Crystal & Space group & Method & me* [m_e] \\
\hline
Cs6PbBr8 & R-3 & r2SCAN+rVV10 & 3.50 \\
BaLa7Mg5Nb3O24 & P1, no. 1 & DFT-r2SCAN & 9.20 \\
AuO & C2/m, no. 12 & r2SCAN+rVV10 & 1.30 \\
LaCe(AsO4)2 & I-4m2, no. 119 & r2SCAN+U & 22.00 \\
C3H3O2Br & Cmc2_1, no. 36 & r2SCAN+rVV10 & 5.80 \\
Ba2MnTaO6 & C2/c, no. 15 & r2SCAN+U & 0.99 \\
Li3UTe4 & P2/c, no. 13 & r2SCAN+rVV10 & 7.60 \\
CsAu(SeO4)2 & C2/m, no. 12 & DFT-r2SCAN & 2.00 \\
SrCaGa4O8 & Imm2, no. 44 & DFT-r2SCAN & 0.37 \\
pseudowollastonite-type BaGeO3 & C2/c & DFT-r2SCAN & 0.47 \\
C6H8O4 & P1 & r2SCAN+rVV10 & 2.80 \\
Na2MgS2 & Ibam, no. 72 & DFT-r2SCAN & 0.31 \\
K2NpGeSe4 & P2/m & r2SCAN+rVV10 & 10.00 \\
C7H12N12O4S & P-1, no. 2 & r2SCAN+rVV10 & 10.00 \\
Cs2RbMgF5 & Immm, no. 71 & DFT-r2SCAN & 0.57 \\
Sr3CePu2N6 & C2/m, no. 12 & DFT-r2SCAN & 3.00 \\